DFT results

[LAK on r2SCAN geometries] F-43m phase of SiGe with Se-for-Ge substitution at 6.25% of the Ge positions (doping level 1.5×10²¹ cm⁻³), ordered alloy, periodic array of neutral dopants, at the undoped r2SCAN lattice, no spin-orbit coupling (remark: not checked against measurements; its carriers are neither clearly free nor bound; the conduction band edge is ill-defined): energy shift on doping of the lowest component of the split conduction band minimum = -0.389 eV, unfolded spectral weight of the lowest component of the split conduction band minimum = 58 %, ΔE of the second-lowest split CBM level (doped minus undoped) = 0.218 eV, spectral weight of the second-lowest level formed by splitting of the conduction band edge E_c = 36 %
[r2SCAN+rVV10 on r2SCAN geometries] an extra Mo atom in amorphous GeSe, mean over cells' lowest sites (remark: not checked against measurements; a learned potential made the glass; inside a band): E(+3/+2) - E_VBM = -0.02 eV
[optB88-vdW//rev-vdW-DF2] surface reaction CH3OH_ads → CH3O_ads + H_ads on Ru(0001) with 5.9 × 10¹⁴ cm⁻² of preadsorbed Cl, 1.02 nm² cell (remark: the same calculation in rev-vdW-DF2 missed its lab check on clean surfaces' barriers; any barrier to entering the layer is left out): apparent activation energy relative to the gas-phase reactant = 0.03 eV
[rev-vdW-DF2] α-quartz SiO2(0001) with 9.7 geminal silanols per nm², band of the Si-O stretch of OH bonded to Si (3 modes per cell) at the reacting site before the step O-H* + SiMe3(NMe2) → O-SiMe3* + HNMe2, 1.4 nm² cell (remark: not checked against measurements; less sure, as it couples to atoms that were held): surface-normal component of the infrared intensity per cell = 80 km/mol
[r2SCAN+rVV10] shorted metal-ferroelectric-metal structure of Pca2_1 Hf0.5Zr0.5O2(111) with Ru(0001) as top and bottom electrodes, 6 cation planes thick, ordered alloy, hcp Ru strained to fit the film, abrupt single-domain model, polarization counted from cubic fluorite, with Sr in place of all the outermost cations and 1 O removed for each outermost cation at its top interface, polarized toward the top interface (remark: not checked against measurements; rough, as the potential in the film isn't linear): change in conduction band offset at the top electrode relative to the stoichiometric interface = 0.65 eV
[LAK with a full core hole on r2SCAN geometries] amorphous In-Ga mixed oxide with a molar In-to-Ga ratio of 2:1, O atom (neighbours Ga at 1.91 Å (which has 5 O), In at 2.04 Å (5 O), In at 2.07 Å (5 O); 3.92 Å from the defect) at an O vacancy (charge +2; the missing O was bonded to 3 In and 1 Ga; nearest metals Ga at 1.8 Å, In at 2.1 Å, In at 2.1 Å, In at 2.6 Å and Ga at 3.8 Å), 1 eV broadening, energy scale calibrated to ZnO's measured peak (remark: not checked against measurements; a learned potential made the glass; includes a lasting rearrangement of the glass): O K-edge absorption intensity at the top of peak 1 of 4 (as a cross section) = 0.98 Mb, peak absorption cross section at the oxygen K edge (2nd peak out of 4) = 0.76 Mb, peak absorption cross section σ_peak at the oxygen K edge (3rd peak out of 4) = 0.62 Mb, σ_peak (O K-edge, peak 4 of 4) = 0.45 Mb
[rev-vdW-DF2] substitutional Rh at the Nb site 3.3 Å below the Si-terminated NbSi2(10-12) surface (remark: this method missed its lab check on pure metals): substitution energy of Rh for Nb relative to bulk Rh and bulk Nb = 0.55 eV, impurity segregation energy, E(this site) − E(same site type 4.1 Å deep) = -0.34 eV
[PBEsol with a finer k-mesh on r2SCAN+rVV10 geometries] shorted metal-ferroelectric-metal structure of Pca2_1 HfO2(001) with Mo(110) as top and bottom electrodes, 8 cation planes thick, bcc Mo strained to fit the film, abrupt single-domain model, polarization counted from cubic fluorite, with 1/2 O removed for each outermost cation at its top interface (remark: not checked against measurements): energy of the up-polarized state relative to the down-polarized state = 0.22 J/m2
[LAK with a full core hole on r2SCAN geometries] amorphous In-Zn mixed oxide with a molar In-to-Zn ratio of 2:1, random O atom, defect-free (remark: such values missed their lab check; a learned potential made the glass): O K-edge onset for O bonded to 3 In (σ = 0.25 Mb, 1 eV broadening, calibrated to expt. ZnO peak, avg. of 10 sites) = 531.28 eV, ⟨E_onset⟩ of O K-edge XAS over the 26 sites bound to 3 In and 1 Zn (σ = 0.25 Mb, 1 eV smearing, energy scale set by the measured ZnO peak) = 531.57 eV, O K-edge onset for O bonded to 4 In (σ = 0.25 Mb, 1 eV broadening, calibrated to expt. ZnO peak, avg. of 9 sites) = 531.53 eV, ⟨E_onset⟩ of O K-edge XAS over the 4 sites bound to 1 In and 3 Zn (σ = 0.25 Mb, 1 eV smearing, energy scale set by the measured ZnO peak) = 531.83 eV, spectral center of mass of the oxygen K-edge XAS within 528–548 eV, after 1 eV broadening and alignment to the measured ZnO peak, mean over 64 sites = 538.29 eV, O K-edge XANES centroid energy (min. of 64 sites, range 528–548 eV, broadening 1 eV, calibrated to the expt. ZnO peak) = 537.71 eV
[rev-vdW-DF2] bare Al(111), ordered monolayer of the phosphonic acid C12H24F3O3P (R-PO(OH)2 → RPO3H* + ½ H2, R = 12,12,12-trifluorododecyl), 4.15 molecules per nm², 2 per cell (remark: this kind of calculation missed its lab check; such changes were mostly too negative; a thicker slab binds a little more weakly): work function shift relative to the uncoated surface = -0.28 eV
[rev-vdW-DF2] inward diffusion of F at the Si-terminated IrSi(011) surface, axes b < a < c, the most weakly bound atom of an adsorbed layer of 5.1 F atoms/nm² (4 per cell), with the others left on the surface, from its most stable site up to 2.15 Å deep to that 2.15 to 4.3 Å deep (remark: not checked against measurements; a host atom moved far off its site; a whole plane shifted sideways, so it may depend on the slab's size): overall barrier height excluding zero-point energy = 1.59 eV, zero-point energy correction to the barrier = 0 eV, prefactor of the rate constant at 300 °C = 2.2e+12 s⁻¹
[HSE06] MgO (Fm-3m), interstitial Cu, charge +2, 1 unpaired electron (remark: its small supercell probably lowers the symmetry; rough, as an atom is too loosely held to be harmonic): Cu self-force constant along the softest principal axis = 12.6 eV/Å², on-site force constant of Cu along the intermediate principal axis = 15.3 eV/Å², Cu self-force constant along the stiffest principal axis = 37.7 eV/Å²
[r2SCAN ΔSCF on r2SCAN+rVV10 geometries] bare Ni(111), O atom (in C5MoO5; bonded to C, and to Ni of the surface; one of 2 alike) of reacted Mo(CO)6 (split into C5MoO5 (on Ni) and CO (on Ni)), coverage 1.20 per nm² (remark: not checked against measurements; other products may be lower): core-level shift (CLS) of O 1s, after addition of the surface's pre-adsorption work function, with respect to O bound to C in the free hexacarbonylmolybdenum(0) molecule = -3.88 eV, initial-state part of the O 1s shift (relative to O bonded to C in gaseous hexacarbonylmolybdenum, after adding the adsorbate-free surface's work function) = -0.75 eV, final-state (screening) part of the O 1s shift (relative to O bonded to C in gaseous hexacarbonylmolybdenum, after adding the adsorbate-free surface's work function) = -3.13 eV
[harmonic transition-state theory on rev-vdW-DF2] *CCF3 → *CCF2 + *F over Ir(100) (remark: this method missed its lab check on barriers): decadic logarithm of the forward rate coefficient in s⁻¹ at 200 °C = 2.1, decadic logarithm of the forward rate coefficient in s⁻¹ at 300 °C = 4.1, decadic logarithm of the forward rate coefficient in s⁻¹ at 400 °C = 5.4, log10 k_b (s⁻¹ per site, unit coverages) at 300 °C = 6.2
[HSE06-D3(BJ) on r2SCAN+rVV10 geometries] monolayer GaSe-type AlSe on a polar monolayer of CuInP2Se6, √3×√3 on 1×1 cells, rotated by 30°, the polar layer strained to fit, the polar layer's dipole towards GaSe-type AlSe, which lies on its side with the Cu (remark: not checked against measurements): out-of-plane electrostatic potential difference Δφ, vacuum above minus below = 0.367 V
[ωB97M-V/SMD//B3LYP-D4] conversion of CH3C(O)OOH and SiH2(OH)(GeH3) to CH3COOH and SiH(OH)2(GeH3) in an aqueous medium, undissociated molecules at 1 mol/L in pure water, no explicit solvent (remark: checked against only a few measurements): Gibbs free energy of reaction at 25 °C = -441.1 kJ/mol, reaction electronic energy = -450.4 kJ/mol
[ωB97X-D3(BJ)] the reactant complex of the gas-phase ligand exchange SiH3N(CH3)2 + TiCl4 → SiH2ClN(CH3)2 + TiHCl3, singlet: scissile Si–H bond distance = 1.47 angstrom, Si–H Mayer BO (bond cleaved in the reaction) = 0.97, scissile Ti–Cl bond distance = 2.22 angstrom, Ti–Cl Mayer BO (bond cleaved in the reaction) = 1.05, r_Si–Cl (bond formed during the reaction) = 3.16 angstrom, MBO of the Si–Cl bond that forms in the reaction = 0.05
[PBEsol ΔSCF on r2SCAN+rVV10 geometries] OH-terminated anatase TiO2(001) (4.7 terminal OH nm⁻²), O atom (in CH3O; bonded to C, and to Ti of the surface; accepting an H bond from O) of the adsorbed product of the step OH* + MeOH → OMe* + H2O, coverage 0.78 per nm² (remark: not checked against measurements; the real surface's full reconstruction is left out; the product may have lower forms): O 1s BE shift from O bonded to H and C in methanol vapor = -2.10 eV
[r2SCAN] amorphous InGaZnO_x (In/Ga/Zn molar ratio 3/2/1), O atom (bonded to 3 In at 2.00 to 2.07 Å), defect-free, quenched sample 5 (remark: such values missed their lab check; a learned potential made the glass): NQCC C_Q for ¹⁷O = 5.99 MHz, quadrupole asymmetry parameter η = 0.11
[r2SCAN-D4//ωB97X-D3(BJ)] the gas-phase ion-pair formation e⁻ + Si(NMe2)(OMe) → Si(OMe)⁻ + NMe2⁺ (rearranged) + e⁻ (remark: not checked against measurements): thermochemical threshold at 0 K = 9.08 eV
[TASK] B on Si's site near the interface of pseudomorphic Si0.75Ge0.25 on Si(001), 2.0 Å into the Si from interface 1, at a site bonded to 4 Si (remark: one site in one model; shallow levels aren't counted): stable charge state q for E_F anywhere in the Si0.75Ge0.25 band gap = -1 e
[HSE06] monoclinic hafnium dioxide, Cu_i–Sr_Hf pair, charge 0, spin 1/2, about C1 symmetry, nucleus: O with 1 Cu at 1.93 Å and 3 Hf at 2.12 to 2.21 Å, 1.93 Å from the atom with the most spin: oxygen-17 hyperfine interaction tensor eigenvalue closest to zero = -24.4 MHz, ¹⁷O A-tensor eigenvalue of intermediate magnitude = -24.7 MHz, ¹⁷O principal hyperfine coupling constant (largest in magnitude) = -73.6 MHz, core contribution to the ¹⁷O Fermi contact term = 13.0 MHz
[r2SCAN+rVV10 + harmonic transition-state theory on rescaled rev-vdW-DF2 geometries and vibrations] inward nitrogen diffusion at ScSi(010) (Sc-terminated), axes c < a < b, the most weakly bound atom of an adsorbed layer of 10.3 N atoms/nm² (6 per cell), with the others left on the surface, from its most stable site on the surface to that up to 2.15 Å deep (remark: not checked against measurements): log₁₀(k/s⁻¹) at 200 °C = -5.7, log₁₀(k/s⁻¹) at 300 °C = -2.5, log₁₀(k/s⁻¹) at 400 °C = -0.2
[rev-vdW-DF2//r2SCAN+rVV10] (10-10) LaCl3 surface, reaction La(OH)2* + Cl* + H2O(g) → La(OH)3* + HCl(g) at a top La atom (originally bonded to 8 Cl), 1.96 nm² cell (remark: not checked against measurements): reaction energy of the ligand's uptake = 0.55 eV
[r2SCAN] hafnium orthosilicate (I4_1/amd, no. 141), P_Si–N_O pair, charge 0, Cs symmetry, atom: the defect's N, with 1 P, 2 Hf and 2 O as neighbours: largest principal self-force constant with all other atoms frozen = 58.9 eV/Å², on-site IFC (intermediate axis, other atoms fixed) = 16.8 eV/Å², self-force constant along the softest principal axis with the rest of the lattice frozen = 7.40 eV/Å²
[rev-vdW-DF2] Al(CH3CH(CH2)CH3)(Me-amd) adsorbed on Al/Cu-terminated η2-CuAl(001) (axes b < c < a), Me-amd: N,N'-dimethylacetamidinate (remark: this method missed its lab check): energy of formation from Al(s), CH4(g), NH3(g) and H2(g) = 3.74 eV
[HSE06 on r2SCAN geometries] amorphous InGaZnO_x (In/Ga/Zn molar ratio 4/1/1), O atom (bonded to 4 In; 3.78 Å from the defect) at interstitial H (charge -1; as H on metal; nearest metals Zn at 1.7 Å, In at 1.9 Å, In at 3.1 Å, Zn at 3.2 Å and In at 3.2 Å) (remark: such values missed their lab check; a learned potential made the glass; usually not the lowest form at this charge): NQCC C_Q for ¹⁷O = -3.45 MHz
[PBEsol] Mn_1 on Ti(0001) (remark: the same calculation in r2SCAN+rVV10 missed its lab check on barriers; the program warned about an electronic state; functionals disagree on its spin): exchange diffusion barrier with a surface atom = 0.602 eV
[optB88-vdW//rev-vdW-DF2] CH3O adsorbed on Rh(211) precovered with 1.7 hfac per nm², 1.78 nm² cell, hfac: hexafluoroacetylacetonate (remark: the same calculation in rev-vdW-DF2 missed its lab check on clean surfaces; the layer has a lower arrangement that the search missed; the search may have missed a lower arrangement of the layer): formation energy taking CH4(g), H2O(g) and H2(g) as reference states = 0.24 eV
[ωB97M-V//ωB97X-D3(BJ)] gas-phase protolysis Co(EtCp)2 + HI → Co(EtCp)I + EtCpH, EtCpH: 1-ethylcyclopentadiene (remark: this method missed its lab check on activation energies): transition-state enthalpy at 298 K relative to the separated reactants, doublet path, step 2 of 2 = 46.3 kJ/mol
[optB86b-vdW on r2SCAN geometries] Ti2AlN (P6_3/mmc, no. 194), vacancy-mediated migration of Sc, on Al's site, paired with a vacancy of Al (remark: the same calculation in r2SCAN missed its lab check; an upper bound; diffusion in real samples may be far faster): diffusion activation energy at the equilibrium vacancy concentration, bulk Al reference = 3.90 eV
[r2SCAN (VASP)] cadmium selenide (P6_3mc, no. 186), S substituting for Se at the I2 intrinsic stacking fault on (0001), charge 0, relative to its site in the bulk (remark: not checked against measurements): relative defect energy ΔE at a cubic (k) site 0.4 Å from the fault mid-plane towards the anion-polar face = 0.006 eV, E_seg (cubic stacking, 3.1 Å from the fault midplane toward the cation face) = 0.005 eV, segregation energy E_seg (negative if favourable) in locally hexagonal stacking, 4.0 Å from the fault centre on the anion-face side = 0.001 eV, segregation energy E_seg (negative if favourable) in locally hexagonal stacking, 11.1 Å from the fault centre on the anion-face side = 0.000 eV